## monoclinic Al4 Cu4 Ta3 W1 in No. 8, Ti replacing Ta (next to 7 Al, 5 Cu, 1 Ta and 3 W), 1/9 substitution
PBEsol results
D(E) averaged from about 0.4 eV below to about 0.4 eV above EF: 0.478 states/eV per atom

## hexagonal Co3 Rh2 in No. 187
LDA results
D(E) averaged from about 0.4 eV below to about 0.4 eV above EF: 1.294 states/eV per atom
electron spin polarization in an energy window around EF: -8.67 %
maximum site-projected spin moment: 1.639 μ_B

## B11 TiAu in P4/nmm, Ru substituting for Ti, 1 in 16
r²SCAN+SOC results
D(E) averaged from about 0.4 eV below to about 0.4 eV above EF: 0.603 states/eV per atom

## orthorhombic Nb1 Pd2 in No. 71, Bi replacing Nb, 1/9 substitution
HSEsol results
D(E) averaged from about 0.4 eV below to about 0.4 eV above EF: 0.501 states/eV per atom

## cubic N1 Sc16 Se15 in No. 229
HSE06 results
D(E) averaged from about 0.4 eV below to about 0.4 eV above EF: 0.491 states/eV per atom

## Mg3Zn8Ga in Cm, neutral Zn vacancy (site 2 of 6), 36-atom cell
HSEsol results
D(E) averaged from about 0.4 eV below to about 0.4 eV above EF: 0.256 states/eV per atom

## orthorhombic Mo1 Nb1 Ta1 W1 in No. 35
SCAN+rVV10 results
remark: doubtful
D(E) averaged from about 0.4 eV below to about 0.4 eV above EF: 0.669 states/eV per atom

## tetragonal Al3 Ni2 V1 in No. 123
vdW-DF2 results
D(E) averaged from about 0.4 eV below to about 0.4 eV above EF: 0.558 states/eV per atom

## hexagonal Cu1 Ge2 La2 Ni1 in No. 187, Zr replacing La, 1/8 substitution
HSE06 results
D(E) averaged from about 0.4 eV below to about 0.4 eV above EF: 0.431 states/eV per atom

## VPd3 in Pm-3m, Pt substituting for Pd, 1 in 24
r2SCAN results
remark: doubtful: the cells may be in different spin or electronic states, so their differences needn't come from the stated change
D(E) averaged from about 0.4 eV below to about 0.4 eV above EF: 0.945 states/eV per atom
electron spin polarization in an energy window around EF: 53.47 %
maximum site-projected spin moment: 1.702 μ_B

## hexagonal Au1 Mg1 Sc1 in No. 189, Ag replacing Au (next to 3 Mg and 6 Sc), 1/9 substitution
r²SCAN+SOC results
D(E) averaged from about 0.4 eV below to about 0.4 eV above EF: 0.748 states/eV per atom

## trigonal Nb1 Ta1 Te8 Zr2 in No. 164, Bi replacing Te (site 1 of 4), 1/24 substitution
HSEsol results
D(E) averaged from about 0.4 eV below to about 0.4 eV above EF: 0.402 states/eV per atom

## monoclinic In4 Pd1 Sr1 in No. 11, La replacing Sr, 1/4 substitution
SG4 results
D(E) averaged from about 0.4 eV below to about 0.4 eV above EF: 0.387 states/eV per atom

## cubic Rh1 Sb1 Zn1 in No. 216
HISS results
D(E) averaged from about 0.4 eV below to about 0.4 eV above EF: 0.416 states/eV per atom

## orthorhombic Nb13 W3 in No. 38
r²SCAN+SOC results
D(E) averaged from about 0.4 eV below to about 0.4 eV above EF: 1.137 states/eV per atom

## orthorhombic La4 Sb1 Se3 in No. 47
OFR2 results
D(E) averaged from about 0.4 eV below to about 0.4 eV above EF: 0.595 states/eV per atom

## PdAuBi6 in R-3, neutral Au vacancy, 32-atom cell
HSE06 results
D(E) averaged from about 0.4 eV below to about 0.4 eV above EF: 0.442 states/eV per atom

## tetragonal As3 Ge1 Pd4 Sr2 in No. 115, neutral Pd vacancy (site 1 of 3), 30 atoms per supercell
BEEF-vdW results
D(E) averaged from about 0.4 eV below to about 0.4 eV above EF: 0.532 states/eV per atom

## V2AlC MAX phase in No. 194, Se replacing C, 1/8 substitution
LDA results
D(E) averaged from about 0.4 eV below to about 0.4 eV above EF: 0.645 states/eV per atom

## tetragonal Ag2 Pd1 Y3 in No. 123, Au replacing Pd, 1/4 substitution
LDA results
D(E) averaged from about 0.4 eV below to about 0.4 eV above EF: 0.785 states/eV per atom

## cubic Hf3 N1 Zn3 in No. 227
WC results
D(E) averaged from about 0.4 eV below to about 0.4 eV above EF: 0.589 states/eV per atom

## tetragonal Al3 Au1 Sr2 Zn4 in No. 115
sX-LDA results
D(E) averaged from about 0.4 eV below to about 0.4 eV above EF: 0.400 states/eV per atom

## Mg2TaPd9 in P4/mmm, neutral Pd vacancy (site 3 of 4), 24-atom cell
HSE06 results
D(E) averaged from about 0.4 eV below to about 0.4 eV above EF: 0.380 states/eV per atom

## hexagonal C1 N3 Nb1 W3 in No. 187
HSE06 results
D(E) averaged from about 0.4 eV below to about 0.4 eV above EF: 0.283 states/eV per atom